crystal & space group & case & method & remark & E − E(FM start) [meV per Cr atom] \\
\hline
NiCrSi & Pnma, #62 & uudd state & HSE06 & doubtful: it includes the strain energy of another functional's geometry & 169.1 \\
Cr$_{3}$Ta$_{4}$C$_{7}$ & R3, #146 & 120° spin structure & AM05 & doubtful: it includes the strain energy of another functional's geometry & -44.59 \\
Pt$_{3}$Cr & P6$_{3}$/mmc, #194 & ↑↓↑↓ spin order & PBEsol & doubtful & 7.333 \\
Sc$_{2}$CrAuC & Cmmm, no. 65 & 120° magnetic spiral & LDA & doubtful: it includes the strain energy of another functional's geometry & 8.110 \\
CrTlIO$_{6}$ & C2, #5 & magnetic moments in a 120° spiral & HSE06 & doubtful: the k-mesh, or the interpolation on it, may be too coarse & -15.59 \\
CrAgTeF$_{2}$ & P4/mmm, #123 & magnetic ordering: UUD & LDA & doubtful & 50.52 \\